| Compound | Space group | Theory | Result | measured |
|---|---|---|---|---|
| monoclinic Cd$_2$Nb$_2$O$_7$ | C2/m, no. 12 | r²SCAN-L | onset of strong absorption (10 per μm) 3.726 eV; reflectance at 589 nm 13.61 %; refractive index at 589 nm 2.169; extinction coefficient at 589 nm 0.000; refractive index at 193 nm 2.415; extinction coefficient at 193 nm 0.893 | - |
| orthorhombic CsHg$_2$TlSe$_4$ | I222, no. 23 | PBEsol+D3(BJ) | onset of strong absorption (10 per μm) 1.938 eV; reflectance at 589 nm 37.58 %; refractive index at 589 nm 3.887; extinction coefficient at 589 nm 1.014; refractive index at 193 nm 1.718; extinction coefficient at 193 nm 1.569 | - |
| rhombohedral Pb$_2$HfZrO$_6$ | R-3, no. 148 | DFT (PBEsol) | onset of strong absorption (10 per μm) 3.117 eV; reflectance at 589 nm 21.93 %; refractive index at 589 nm 2.761; extinction coefficient at 589 nm 0.000; refractive index at 193 nm 2.332; extinction coefficient at 193 nm 2.062 | - |
| SnSiS2Te2 | P21 | DFT (LDA) | onset of strong absorption (10 per μm) 1.387 eV; reflectance at 589 nm 33.70 %; refractive index at 589 nm 3.448; extinction coefficient at 589 nm 1.009; refractive index at 193 nm 1.750; extinction coefficient at 193 nm 1.956 | - |
| monoclinic Zn$_4$SSe$_3$ | Cm, no. 8 | GW (G₀W₀@PBE) | onset of strong absorption (10 per μm) 3.826 eV; reflectance at 589 nm 20.31 %; refractive index at 589 nm 2.641; extinction coefficient at 589 nm 0.000; refractive index at 193 nm 3.625; extinction coefficient at 193 nm 1.754 | - |
| rhombohedral Ga$_6$N$_5$P | R3, no. 146 | hybrid DFT (HSE06) | onset of strong absorption (10 per μm) 4.402 eV; reflectance at 589 nm 18.00 %; refractive index at 589 nm 2.474; extinction coefficient at 589 nm 0.001; refractive index at 193 nm 2.972; extinction coefficient at 193 nm 1.240 | - |
| orthorhombic CsZnAgS$_2$ | Cmme, no. 67 | DD-RSH-CAM | onset of strong absorption (10 per μm) 4.619 eV; reflectance at 589 nm 13.35 %; refractive index at 589 nm 2.152; extinction coefficient at 589 nm 0.000; refractive index at 193 nm 2.669; extinction coefficient at 193 nm 1.242 | - |
| yttrium copper tungsten oxide YCuW2O8 | P-1 | hybrid DFT (HSE06) | onset of strong absorption (10 per μm) 2.820 eV; reflectance at 589 nm 17.68 %; refractive index at 589 nm 2.451; extinction coefficient at 589 nm 0.000; refractive index at 193 nm 2.580; extinction coefficient at 193 nm 1.371 | - |
| orthorhombic Ag$_2$SnSTe$_2$ | Cmc2$_1$, no. 36 | DFT (r2SCAN) | onset of strong absorption (10 per μm) 1.014 eV; reflectance at 589 nm 28.25 %; refractive index at 589 nm 2.777; extinction coefficient at 589 nm 1.102; refractive index at 193 nm 1.722; extinction coefficient at 193 nm 1.893 | - |
| monoclinic CoCuCr$_2$O$_8$ | C2/m, no. 12 | DFT (r2SCAN) | onset of strong absorption (10 per μm) 0.700 eV; reflectance at 589 nm 31.23 %; refractive index at 589 nm 2.808; extinction coefficient at 589 nm 1.353; refractive index at 193 nm 1.693; extinction coefficient at 193 nm 1.502 | - |
| monoclinic Cs$_4$RhO$_4$ | C2/m, no. 12 | hybrid DFT (HSE06) | onset of strong absorption (10 per μm) 2.714 eV; reflectance at 589 nm 13.05 %; refractive index at 589 nm 2.131; extinction coefficient at 589 nm 0.000; refractive index at 193 nm 2.075; extinction coefficient at 193 nm 0.536 | - |
| delafossite AgAlO2 | R-3m | r²SCAN+rVV10 | onset of strong absorption (10 per μm) 3.319 eV; reflectance at 589 nm 17.86 %; refractive index at 589 nm 2.464; extinction coefficient at 589 nm 0.000; refractive index at 193 nm 0.955; extinction coefficient at 193 nm 1.112 | - |
| monoclinic Zn$_4$Sb$_3$PI$_4$ | Cm, no. 8 | r²SCAN+D3(BJ) | onset of strong absorption (10 per μm) 2.356 eV; reflectance at 589 nm 27.76 %; refractive index at 589 nm 3.211; extinction coefficient at 589 nm 0.215; refractive index at 193 nm 1.315; extinction coefficient at 193 nm 1.755 | - |
| hexagonal CaP | P-62m, no. 189 | hybrid DFT (HSE06) | onset of strong absorption (10 per μm) 2.453 eV; reflectance at 589 nm 26.60 %; refractive index at 589 nm 3.128; extinction coefficient at 589 nm 0.082; refractive index at 193 nm 1.679; extinction coefficient at 193 nm 2.116 | - |
| monoclinic Zn$_4$STe$_3$ | Cm, no. 8 | DFT (r2SCAN) | onset of strong absorption (10 per μm) 3.037 eV; reflectance at 589 nm 24.48 %; refractive index at 589 nm 2.955; extinction coefficient at 589 nm 0.090; refractive index at 193 nm 1.822; extinction coefficient at 193 nm 2.244 | - |
| rhombohedral Hf$_2$TiS$_3$Se$_3$ | R3, no. 146 | CAM-B3LYP | onset of strong absorption (10 per μm) 4.061 eV; reflectance at 589 nm 21.68 %; refractive index at 589 nm 2.743; extinction coefficient at 589 nm 0.000; refractive index at 193 nm 2.538; extinction coefficient at 193 nm 1.221 | - |
| InAlO3 | Cmc21 | r²SCAN+D3(BJ) | onset of strong absorption (10 per μm) 4.593 eV; reflectance at 589 nm 8.920 %; refractive index at 589 nm 1.852; extinction coefficient at 589 nm 0.000; refractive index at 193 nm 2.052; extinction coefficient at 193 nm 0.395 | - |
| monoclinic Sn$_4$Hg$_2$SeS$_2$Te$_3$ | Pm, no. 6 | DFT (r2SCAN) | onset of strong absorption (10 per μm) 1.215 eV; reflectance at 589 nm 47.60 %; refractive index at 589 nm 3.810; extinction coefficient at 589 nm 2.439; refractive index at 193 nm 1.325; extinction coefficient at 193 nm 1.810 | - |
| CuAu-type CuInS$_2$ | - | DFT (r2SCAN) | onset of strong absorption (10 per μm) 1.912 eV; reflectance at 589 nm 25.80 %; refractive index at 589 nm 2.910; extinction coefficient at 589 nm 0.632; refractive index at 193 nm 2.048; extinction coefficient at 193 nm 2.043 | CuInS2 (chalcopyrite, I-42d): refractive index 2.6 |
| orthorhombic CuAgHgSiSe$_2$Te$_2$ | Aem2, no. 39 | TASK | onset of strong absorption (10 per μm) 1.777 eV; reflectance at 589 nm 32.14 %; refractive index at 589 nm 3.223; extinction coefficient at 589 nm 1.079; refractive index at 193 nm 1.980; extinction coefficient at 193 nm 1.501 | - |
| cotunnite-type ZrO$_2$ | Pnma, no. 62 | r²SCANh | onset of strong absorption (10 per μm) 5.820 eV; reflectance at 589 nm 16.11 %; refractive index at 589 nm 2.341; extinction coefficient at 589 nm 0.000; refractive index at 193 nm 3.335; extinction coefficient at 193 nm 0.498 | ZrO2 (phase not stated): refractive index 2.2 (mean index) |
| monoclinic Cu$_2$ZnGa$_2$Se$_3$S$_2$ | Cm, no. 8 | mTASK | onset of strong absorption (10 per μm) 2.736 eV; reflectance at 589 nm 22.52 %; refractive index at 589 nm 2.786; extinction coefficient at 589 nm 0.222; refractive index at 193 nm 2.450; extinction coefficient at 193 nm 1.302 | - |
| pyrochlore Lu$_2$Zr$_2$O$_7$ | - | DFT (r2SCAN) | onset of strong absorption (10 per μm) 4.925 eV; reflectance at 589 nm 13.65 %; refractive index at 589 nm 2.172; extinction coefficient at 589 nm 0.000; refractive index at 193 nm 2.655; extinction coefficient at 193 nm 0.774 | - |
| monoclinic RbAlSe$_2$ | C2/c, no. 15 | HSE12s | onset of strong absorption (10 per μm) 4.689 eV; reflectance at 589 nm 12.04 %; refractive index at 589 nm 2.063; extinction coefficient at 589 nm 0.000; refractive index at 193 nm 2.728; extinction coefficient at 193 nm 1.317 | - |
| monoclinic CdAl$_4$AsP$_3$S | Pm, no. 6 | DFT (PBEsol) | onset of strong absorption (10 per μm) 3.018 eV; reflectance at 589 nm 29.24 %; refractive index at 589 nm 3.354; extinction coefficient at 589 nm 0.019; refractive index at 193 nm 1.449; extinction coefficient at 193 nm 2.538 | - |
| tetragonal K$_2$TeCl$_4$I$_2$ | I4/mmm, no. 139 | mBJ | onset of strong absorption (10 per μm) 2.499 eV; reflectance at 589 nm 17.74 %; refractive index at 589 nm 2.456; extinction coefficient at 589 nm 0.000; refractive index at 193 nm 0.426; extinction coefficient at 193 nm 0.646 | - |
| monoclinic Sn$_2$Ge$_3$STe$_4$ | Cm, no. 8 | optB86b-vdW | onset of strong absorption (10 per μm) 0.932 eV; reflectance at 589 nm 70.98 %; refractive index at 589 nm 4.164; extinction coefficient at 589 nm 5.544; refractive index at 193 nm 0.918; extinction coefficient at 193 nm 1.867 | - |
| tetragonal Bi$_7$SbO$_4$S$_8$ | I4mm, no. 107 | r²SCAN+D3(BJ) | onset of strong absorption (10 per μm) 1.592 eV; reflectance at 589 nm 44.20 %; refractive index at 589 nm 4.403; extinction coefficient at 589 nm 1.540; refractive index at 193 nm 1.201; extinction coefficient at 193 nm 2.251 | - |
| tetragonal Cu$_2$ZnZrSe$_4$ | I-42m, no. 121 | hybrid DFT (HSE06) | onset of strong absorption (10 per μm) 2.630 eV; reflectance at 589 nm 30.31 %; refractive index at 589 nm 3.449; extinction coefficient at 589 nm 0.056; refractive index at 193 nm 2.178; extinction coefficient at 193 nm 1.876 | - |
| monoclinic Au$_2$CuAgS$_8$ | P2, no. 3 | LC-ωPBE | onset of strong absorption (10 per μm) 5.878 eV; reflectance at 589 nm 19.15 %; refractive index at 589 nm 2.556; extinction coefficient at 589 nm 0.000; refractive index at 193 nm 4.105; extinction coefficient at 193 nm 2.252 | - |
| monoclinic Sr$_2$TeSeV$_4$O$_{16}$ | C2/m, no. 12 | DFT (r2SCAN) | onset of strong absorption (10 per μm) 2.342 eV; reflectance at 589 nm 22.41 %; refractive index at 589 nm 2.795; refractive index at 193 nm 2.330 | - |
| trigonal CsRb$_2$Na$_{15}$As$_6$ | P31m, no. 157 | M11 | onset of strong absorption (10 per μm) 4.871 eV; reflectance at 589 nm 10.95 %; refractive index at 589 nm 1.989; extinction coefficient at 589 nm 0.000; refractive index at 193 nm 2.971; extinction coefficient at 193 nm 1.095 | - |